compound & space group & system & method & lattice thermal conductivity within one 100 nm grain (a) [W/(m K)] & lattice thermal conductivity within one 100 nm grain (b) [W/(m K)] & lattice thermal conductivity within one 100 nm grain (c) [W/(m K)] \\
\hline
orthorhombic Sr$_{3}$Al$_{2}$P$_{4}$ & Pnnm, No. 58 & at 600 K & r2SCAN+rVV10 & 1.2 & 1.2 & 2.6 \\
orthorhombic RuSbAs & Pmn2$_{1}$, No. 31 & at 600 K & DFT (r2SCAN) & 9.4 & 7.0 & 7.8 \\
barium zinc pyrovanadate (BaZnV₂O₇) & P2₁/c & 300 K & DFT (r2SCAN) & 1.1 & 0.71 & 0.81 \\
Si2Te & Cmcm & at 300 K & r2SCAN+rVV10 & 17 & 0.66 & 11 \\